DFT results

Q: What does PBEsol give for collapsed tetragonal CaFe2As2 (I4/mmm)?
A: The volume is 15.8 Å³ per atom.

Task: estimate the PBEsol result for Al1 As2 Fe1 O6 (C2/m).
Answer: average As-site bond length (first coordination sphere) 1.796 Å

Task: estimate the r²SCAN result for Se2 Zr1 (Fm-3m).
Answer: avg. Fermi velocity vF 3.224 10⁵ m/s, elastic constant C11 179.9 GPa, elastic constant C12 46.55 GPa and elastic constant C44 -3.32 GPa

Q: What does r²SCAN+D3(BJ) give for Sn2ZnO3 (P4/nmm) (at 1 GPa)?
A: The a is 3.848 Å, the c-axis lattice parameter is 13.29 Å, the ρ_calc is 5.920 g/cm3, the mean nearest-neighbor separation is 2.145 Å, the shortest Zn–neighbor distance in the first coordination shell is 1.978 Å and the longest Zn–neighbour distance in the first coordination sphere is 1.978 Å.